Calculated properties

Q: What does r2SCAN ΔSCF on r2SCAN+rVV10 geometries give for a Cl atom (bonded to Si, and to Hf of the surface) of intact adsorbed Si2Cl6 on a-HfO₂ (6.7 OH/nm²) (surface concentration Γ = 0.84 nm⁻²) (remark: not checked against measurements; one small patch, and a learned potential made the glass; at best metastable, as a reacted form is lower)?
A: The Cl 2p3/2 core-level shift (CLS) from the line of Cl bound to Si in gas-phase Si₂Cl₆ is -3.59 eV, the initial-state contribution to the Cl 2p3/2 core-level shift relative to Cl bonded to Si in gas-phase Si₂Cl₆ is -2.16 eV and the final-state relaxation contribution to the Cl 2p3/2 chemical shift from chlorine bonded to silicon in the free Si₂Cl₆ molecule is -1.43 eV.

Q: What does HSE06 ΔSCF on r2SCAN+rVV10 geometries give for a Cl atom (bonded to 2 In of the surface) of reacted SiCl4 (split into Cl3Si (on O) and Cl (on In)) on clean bixbyite In₂O₃(111) surface (surface concentration Γ = 0.56 nm⁻²) (remark: not checked against measurements; other products may be lower)?
A: The Cl 2p3/2 core-level shift (CLS) from the line of Cl bound to Si in gas-phase SiCl₄ is -3.40 eV.

Task: estimate the r2SCAN ΔSCF on r2SCAN+rVV10 geometries result for a Cl atom (bonded to Mo; one of 3 alike) of intact adsorbed MoOCl4 on O(2×1)/Mo(110) with threefold-hollow adsorption at θ_O = 0.5 (surface concentration Γ = 0.89 nm⁻²) (remark: not checked against measurements; partly dissociated, with a bond stretched by over 18%; at best metastable, as a reacted form is lower).
Answer: ΔBE(Cl 2p3/2) vs. Cl bonded to Mo in MoOCl₄(g) (adsorbate-free surface work function Φ added) -3.18 eV, Cl 2p3/2 BE shift, initial-state part (adsorbate-free surface WF added, reference: Cl bonded to Mo in gas-phase MoOCl₄) -1.06 eV and Cl 2p3/2 BE shift due to final-state effects, referenced to Cl bound to Mo in MoOCl₄ vapor (WF of the adsorbate-free surface added to the BE) -2.12 eV

Q: What does HSE06 ΔSCF on r2SCAN+rVV10 geometries give for a Cl atom (bonded to Ta, and to Al of the surface; Cl-Ta 2.62 Å, Cl-surface Al 2.19 Å) of intact adsorbed TaCl5 on amorphous Al2O3 with 7.2 F per nm² (coverage 0.90 per nm²) (remark: not checked against measurements; one small patch, and a learned potential made the glass; the surface is metastable, as it has a lower form; a bond of the surface opens)?
A: The ΔBE Cl 2p3/2 vs. gaseous TaCl₅ reference averaged over 5 Cl atoms bonded to Ta is 0.10 eV.